Simulation summary

Formula; Symmetry; Case; lab value; Theory; Remark; Electron-phonon resistivity at 300 K [μΩ·cm]
SrPdCu4; P-6m2; -; -; DFT-r2SCAN; -; 8.5
Nb2PtCu; I4/mmm; -; -; DFT-r2SCAN; -; 13.8
A15 molybdenum; -; -; Mo (bcc, Im-3m): resistivity 5.2 μΩ cm (273 K); DFT-PBEsol; -; 20.3
ZrMo2Si6; C222; -; -; DFT-r2SCAN; doubtful; 66.5
CaPdAuZn; R3m; -; -; DFT-r2SCAN; -; 10.5
ZrMoN; P4/nmm; +1% uniaxial strain along [110], other dimensions held; -; DFT-PBEsol; -; 18.2
LaYInGa; P4mm; -; -; DFT-r2SCAN; -; 51.7
Nb2Ta2CN3; P3m1; on the lattice of Nb2Mo2CN3; -; DFT-r2SCAN; -; 62.6
HfNiSi; I4/mmm; -; -; DFT-r2SCAN; -; 19.1
TaNb3VN5; P3m1; -; -; DFT-PBEsol; doubtful; 36.5
Hf4AsSnN2; P-6m2; on the lattice of Hf4AuSnN2; -; DFT-PBEsol; -; 27.2
CuZnGe; F-43m; on the lattice of AuZnGe; -; DFT-r2SCAN; -; 18.7
BaPd3Au2; P6/mmm; -; -; DFT-r2SCAN; doubtful; 17.3
Ru2CuNi; P4mm; -; -; DFT-r2SCAN; -; 17.1
Ir5CuAl4; P4/mmm; on the lattice of Ni5CuAl4; -; DFT-PBEsol; -; 4.5
Ti6PtGa; Pm-3; -; -; DFT-PBEsol; -; 78.9
Nb3Ta2Mo2; R-3m; -; -; DFT-r2SCAN; -; 15.9
TiTaGe; Pmmn; -; -; DFT-PBEsol; -; 32.0
V2MoIr; Fm-3m; -; -; DFT-PBEsol; -; 47.0
Nb4ZnSiC2; P-6m2; on the lattice of Nb4ZnAlC2; -; DFT-PBEsol; -; 70.9
La2Rh3Au; R-3m; -; -; DFT-r2SCAN; -; 48.8
LaLuH4; P4/nmm; 2 + 2 superlattice; -; DFT-PBEsol; -; 17.4
Mo2Zn; P-3m1; on the lattice of Mo2Al; -; DFT-PBEsol; -; 11.7
ordered Hf0.5Zr0.5B2; Pmmm; -; -; DFT-r2SCAN; -; 5.1